DFT results

Q: What does B2GP-PLYP-D3(BJ)//ωB97X-D3(BJ) give for gaseous Si(CF3) (name: (trifluoromethyl)silicon)?
A: The adiabatic electron affinity is 1.81 eV.

Q: What does rev-vdW-DF2 give for the band of the Si-O stretch of OH bonded to Si (mixed with the motion of the slab's own bonds; bend of OH bonded to Si; the higher in wavenumber of 2 such; one mode per cell) at the reacting site after the step O-H* + O-SiH3* → (O)2SiH2* + H2 (earlier: SiH3(NiPr2) binds at O-H and loses NiPr2 as HNiPr2) on a-SiO2 terminated by OH at an areal density of 4.1 nm⁻² (cell area 1.5 nm²) (remark: such values missed their lab check in r2SCAN+rVV10; one small patch, and a learned potential made the glass; the product may have lower forms)?
A: The harmonic wavenumber is 996 cm-1.

Task: estimate the r2SCAN+rVV10 result for HfCl4 adsorbed on a full inhibitor layer of benzenethiol (bound by PhSH → C6H5S* + ½ H2; 5.4 per nm²), less one molecule per cell, on bare Cu(111) surface (1.48 nm² supercell) (remark: not checked against measurements).
Answer: molecular adsorption energy (negative if bound) -0.34 eV

Q: What does collision-limit rate theory on r2SCAN-D4//ωB97X-D3(BJ) give for the metathesis reaction ZrCl4 + AlH3 → ZrHCl3 + AlH2Cl in the gas phase (remark: not checked against measurements; no saddle was found, and the real rate may be far lower)?
A: The log10 of an upper bound on the rate constant in cm³ molecule⁻¹ s⁻¹ (100 °C, high-pressure limit) is -13.6, the log10 of an upper bound on the rate constant in cm³ molecule⁻¹ s⁻¹ (200 °C, high-pressure limit) is -12.3, the log10 of an upper bound on the rate constant in cm³ molecule⁻¹ s⁻¹ (300 °C, high-pressure limit) is -11.5 and the log10 of an upper bound on the rate constant in cm³ molecule⁻¹ s⁻¹ (400 °C, high-pressure limit) is -10.9.

Task: estimate the r2SCAN+rVV10 result for EtOH adsorbed on bare C54-TiSi2(001) (intact molecule, surface coverage 0.64 nm^-2) (remark: the thin slab distorts; the surface is metastable, as it has a lower form).
Answer: deformation energy of the surface 0.06 eV, deformation energy of the adsorbate 0.04 eV, interaction energy of the deformed adsorbate and surface -1.34 eV and nonlocal dispersion term of the adsorption energy -0.24 eV

Task: estimate the r2SCAN+rVV10 result for Lu-Ta co-doped Pbcn HfO2 (6.25 cat.% Lu, 6.25 cat.% Ta) (σ = 0, single SQS configuration, Hf28Lu2Ta2O64) (remark: not checked against measurements).
Answer: shortest edge of the pseudocubic cell 4.904 Å, middle edge of the pseudocubic cell 5.207 Å and longest edge of the pseudocubic cell 5.719 Å

Q: What does r2SCAN+rVV10 on rescaled PBEsol geometries give for the solute Ag on the (111) surface of Ni (Fm-3m) (unreconstructed, with the B step (close-packed, with a triangular microfacet), on the vicinal (332) surface with terraces 11.3 Å wide, one Ag per 7.3 Å of step, with Ag attached to the step as an adatom)?
A: The magnetic moment of Ag is 0.0 μB.

Q: What does optB88-vdW//rev-vdW-DF2 give for MoO2(acac)2 adsorbed on Mo(110) precovered with 9.1 H per nm² (1.75 nm² cell, acac: acetylacetonate) (remark: the same calculation in rev-vdW-DF2 missed its lab check on clean surfaces; an adsorbed state may be short-lived)?
A: The change in adsorption energy from the clean surface (positive if weaker) is 0.36 eV.

Task: estimate the harmonic transition-state theory on rev-vdW-DF2 result for SiClI3(a) → SiClI2(a) + I(a) on the Si-terminated (110) face of Mo3Si (remark: this method missed its lab check on barriers; the barrier may be too low, as DFT didn't follow the whole path).
Answer: log10 of the forward rate constant in s⁻¹ (200 °C) 10.7, log10 of the forward rate constant in s⁻¹ (300 °C) 11.1, log10 of the forward rate constant in s⁻¹ (400 °C) 11.3, log10 of the backward rate constant in s⁻¹ (300 °C, per site at unit coverages) 5.7 and log10 of the reaction probability per collision from the gas (300 °C) 0.0

Q: What does LAK on r2SCAN geometries give for an O atom (bonded to 3 In and 1 Ga; to 2 In and 2 Zn without the defect; 3.56 Å from the defect) at interstitial H (charge -1; as a hydroxyl; nearest metals In at 2.5 Å, In at 2.6 Å, In at 2.7 Å, Zn at 2.8 Å and In at 2.8 Å) in amorphous In-Ga-Zn oxide (In:Ga:Zn = 3:1:1) (remark: such values missed their lab check; a learned potential made the glass; metals trap two of the electrons, and in HSE06 such forms are almost never as stable as charge +1; includes a lasting rearrangement of the glass)?
A: The quadrupole coupling C_Q of ¹⁷O is -2.04 MHz.

Q: What does transition-state theory on PBEsol with r2SCAN+rVV10's prefactor give for a single Ru adatom on the W(100) surface (remark: the same calculation in r2SCAN+rVV10 missed its lab check on barriers)?
A: The rate per path of hopping in the easiest direction (25 °C) is 5.1e-15 s⁻¹, the rate per path of hopping in the easiest direction (100 °C) is 1.2e-09 s⁻¹, the rate per path of hopping in the easiest direction (250 °C) is 0.0015 s⁻¹ and the rate per path of hopping in the easiest direction (400 °C) is 3.7 s⁻¹.

Q: What does r2SCAN+rVV10 give for nitrogen-substituted HfO2 in the antipolar orthorhombic Pbca structure (3.12% of anion sites substituted, compensating vacancies on 1.56% of oxygen sites) (Hf32O61N2 supercell, cell shape and volume relaxed to zero stress)?
A: The effective coordination number of Hf is 6.8, the mean bond length of Hf is 2.133 Å, the effective coordination number of O is 3.4, the mean bond length of O is 2.132 Å, the effective coordination number of N is 3.8 and the mean bond length of N is 2.115 Å.

Task: estimate the DD-PBE0 result for H at an interstitial site in amorphous In-Zn oxide (In:Zn = 1:5 at. ratio) (sample #1, 150 atoms) (remark: a learned potential made the glass; the activation energy is too high, to judge by measurements).
Answer: long-range migration barrier from the deepest site (charge +1) 1.34 eV

Q: What does r2SCAN-D4//ωB97X-D3(BJ) give for the gas-phase dissociative ionization e⁻ + IrCl2(NH2) → IrCl2 + NH2⁺ + 2 e⁻ (remark: not checked against measurements)?
A: The thermochemical threshold energy at 0 K is 13.76 eV.

Q: What does TASK give for substitutional Sb at a Si dangling-bond site back-bonded to three N atoms near the SiO2/Si3N4 interface (z = 6.8 Å into amorphous Si3N4, with z = 0 at interface 1) (remark: one site in one model; a metastable level in HSE06; the same calculation in HSE06 missed its lab check)?
A: The transition level above valence band of amorphous Si3N4 (0/-1) is 2.52 eV.

Q: What does HSE06 at r2SCAN's lattice give for a nearest-neighbor N_Si–O_i pair in silicon (charge 0, C1 symmetry, local vibrational mode: the highest of 4, an asymmetric Si-O-Si stretch)?
A: The harmonic wavenumber (64-site cell, one k-point) is 1094 cm-1.

Q: What does scalar-relativistic Hartree-Fock give for an isolated pair of neutral Rb and Bi atoms (lowest electronic state found, relative to the separate atoms) (remark: not checked against measurements; lacks spin-orbit coupling, which matters here)?
A: The interaction energy (3 Å apart) is 0.472 eV.

Task: estimate the LAK result for B11 TiCu (remark: not checked against measurements).
Answer: Fermi surface area summed over both spins 25.4 Å⁻², mean Fermi velocity 4.37 ×10⁵ m/s and density of states at the Fermi level 0.552 states/(eV atom)

Task: estimate the HSE06 on r2SCAN geometries result for a single Tl atom inserted into an organosilicate glass network (SiCOH) with a 2:3 ratio of methyl groups to Si atoms (defect charge +2, E_F at mid-gap, mean over cells (lowest-energy site in each)) (remark: not checked against measurements; the glass is a bond-switching model; charge or spin leaves the guest in some cells).
Answer: solution energy (against a free Tl atom) 2.26 eV

Q: What does ωB97M-V//r2SCAN+rVV10 give for the reaction Hf* + 4 Htfac(g) → Hf vacancy holding 4 H + Hf(tfac)4(g) (tfac = trifluoroacetylacetonate) at a top Hf atom (originally bonded to 5 O) on bare amorphous HfO2 (1.19 nm² cell) (remark: r2SCAN+rVV10 missed its lab check on which materials etch; one patch of a glass that a learned potential made)?
A: The overall reaction energy per atom removed is -4.47 eV.

Task: estimate the r2SCAN+rVV10 result for yttrium- and titanium-doped Pca2_1 HfO2 with the two dopants on 12.5% and 6.25% of the cation sites respectively and 3.12% of the O sites vacant for charge compensation (σ = 0, single SQS configuration, Hf26Y4Ti2O62) (remark: the polar phase is strongly distorted).
Answer: effective coordination number of Y 6.8, mean bond length of Y 2.280 Å, effective coordination number of Hf 6.6, mean bond length of Hf 2.128 Å, effective coordination number of Ti 5.4 and mean bond length of Ti 1.958 Å

Q: What does optB88-vdW//rev-vdW-DF2 give for surface decomposition of CHCCHCCF2* to CCCHCCF2* + H* on the Al termination of θ-CuAl2(001) (remark: the same calculation in rev-vdW-DF2 missed its lab check)?
A: The activation barrier from the adsorbed reactant is 1.43 eV and the energy of the transition state relative to the gas-phase reactant is -2.54 eV.

Q: What does r2SCAN+rVV10 give for one Au atom on substrate-free monolayer 1H-MoSe2 with an isolated O_Se point defect in the top Se sublayer (remark: not checked against measurements)?
A: The barrier to pass through the sheet from where it lands (from above) is 3.47 eV and the barrier to pass through the sheet from where it lands (from below) is 3.46 eV.

Q: What does HSE06 give for La5Ni2Al3 (Cmcm) (r2SCAN structure, axes b < c < a)?
A: The mean Fermi velocity is 2.53 ×10⁵ m/s.

Task: estimate the r2SCAN + SOC result for ZrNiP2 (P4/nmm) (r2SCAN structure).
Answer: ballistic conductance per area (across the (001) plane) 0.201 ×10¹⁵ S/m², ballistic conductance per area (across the (100) plane) 0.451 ×10¹⁵ S/m², ballistic conductance per area (across the (110) plane) 0.421 ×10¹⁵ S/m², ballistic conductance per area (across the (101) plane) 0.425 ×10¹⁵ S/m² and ballistic conductance per area (across the (111) plane) 0.410 ×10¹⁵ S/m²

Task: estimate the rev-vdW-DF2//r2SCAN+rVV10 result for the reaction RuO4 → RuO3* + O* at a full inhibitor layer of methanesulfonic acid (bound by MeSO3H → CH3SO3* + ½ H2; 5.7 per nm²) on bare Ru(0001) surface (1.57 nm² supercell) (remark: not checked against measurements; includes a rearrangement of the surface; its electronic state is in doubt; the inhibitors move aside, over an unknown barrier).
Answer: reaction energy (from the separated reactants to the adsorbed products) -1.68 eV

Task: estimate the r2SCAN+rVV10//rev-vdW-DF2 result for atomic Br adsorbed on N-terminated ε-TaN(10-11) (remark: the same calculation in rev-vdW-DF2 missed its lab check on binding energies).
Answer: harmonic free energy of adsorption at 10 Pa (200 °C) -3.52 eV, harmonic free energy of adsorption at 10 Pa (300 °C) -3.32 eV and harmonic free energy of adsorption at 10 Pa (400 °C) -3.12 eV

Task: estimate the PBEsol result for a single Ir adatom on Ir(111) with a quarter monolayer of Cl (remark: not checked against measurements; a lower site may have been missed; the adatom is metastable, as it's lower once it enters or rearranges the surface; it may sink or react before it hops; the added element's arrangement is assumed).
Answer: hopping diffusion barrier in the easiest direction 0.358 eV

Q: What does ωB97M-V//ωB97X-D3(BJ) give for gaseous ZnCl(NH2) (name: amidochlorozinc)?
A: The change in the cation's energy on relaxing from the neutral's geometry is -0.39 eV.

Q: What does ωB97X-D3(BJ) give for gaseous ZnMe(NCO) (name: (isocyanato)(methyl)zinc)?
A: The Zn-C distance (center to ligand) is 1.921 Å, the Zn-N distance is 1.808 Å and the C-Zn-N angle is 180 degrees.

Task: estimate the scalar-relativistic ωB97M-V result for the titanium–ruthenium neutral-atom pair in isolation (lowest-energy electronic solution found, vs. two non-interacting atoms) (remark: not checked against measurements).
Answer: interaction energy (0.6 Å apart) 931.6 eV, interaction energy (0.7 Å apart) 525.2 eV, interaction energy (0.8 Å apart) 293.5 eV, interaction energy (0.9 Å apart) 167.5 eV, interaction energy (1 Å apart) 96.90 eV and interaction energy (1.1 Å apart) 55.46 eV

Q: What does ωB97M-V//ωB97X-D3(BJ) give for the gas-phase dissociative electron attachment e⁻ + GaMe2(NHMe) → GaMe(NHMe)⁻ + CH3 (remark: not checked against measurements)?
A: The thermochemical threshold energy at 0 K is 2.06 eV.